Sr₂TaO₄ in #139, -1.5% uniaxial strain along [100] / PET-MAD-S 1.6 (machine-learned potential) / strain-induced change in total energy: 2.666 meV/atom / uniaxial stress (+ tensile, − compressive): -3.989 GPa
TiNi2Si6 in P-3m1, -3% biaxial strain in the (0001) plane, other dimensions held / MACE-MPA-0 (machine-learned potential) / strain-induced change in total energy: 24.97 meV/atom / average of the two in-plane principal stresses (tension taken as positive): -9.519 GPa
Mn₃Ir in #139, -1.2% biaxial strain in the (001) plane / MACE-MPA-0 (machine-learned potential) / strain-induced change in total energy: 2.956 meV/atom / average of the two in-plane principal stresses (tension taken as positive): -3.407 GPa
ordered Cd₀.₆Zn₀.₄Se₀.₆Te₀.₄ in #8, -2.25% uniaxial strain along [100] / Stillinger-Weber (force field) / strain-induced change in total energy: 3.465 meV/atom / uniaxial stress (+ tensile, − compressive): -1.760 GPa
Co₂PdSi₂ in #127, +2.4% biaxial strain in the (100) plane / MACE-MPA-0 (machine-learned potential) / strain-induced change in total energy: 10.52 meV/atom / average of the two in-plane principal stresses (tension taken as positive): 5.843 GPa
ordered In₀.₅Al₃.₅NP₃ in #25, +1.2% uniaxial strain along [010] / GGA-PBEsol / strain-induced change in total energy: 1.034 meV/atom / uniaxial stress (+ tensile, − compressive): 1.552 GPa
stannite-type Cu₂ZnSnS₄, +1.5% uniaxial strain along [110] / BEEF-vdW / strain-induced change in total energy: 1.064 meV/atom / uniaxial stress (+ tensile, − compressive): 1.153 GPa
Pd₅AuIn₄ in #123, +2% biaxial strain in the (100) plane / MACE-MPA-0 (machine-learned potential) / strain-induced change in total energy: 1.116 meV/atom / average of the two in-plane principal stresses (tension taken as positive): 0.554 GPa
Ba₂CoAuN in #123, -1% biaxial strain in the (001) plane / r2SCAN meta-GGA (remark: doubtful) / strain-induced change in total energy: 2.303 meV/atom
LaYAl2O6 in Imm2, +0.8% uniaxial strain along [100] / GGA-PBEsol / strain-induced change in total energy: 0.614 meV/atom / uniaxial stress (+ tensile, − compressive): 2.595 GPa
Zr₃Ga₄ in #71, +0.5% biaxial strain in the (001) plane / MACE-MPA-0 (machine-learned potential) / strain-induced change in total energy: 0.669 meV/atom / average of the two in-plane principal stresses (tension taken as positive): 1.128 GPa
Pb2CSn in Ama2, +0.5% biaxial strain in the (001) plane / PET-OMAD-S (machine-learned potential) / strain-induced change in total energy: 0.367 meV/atom / average of the two in-plane principal stresses (tension taken as positive): 0.454 GPa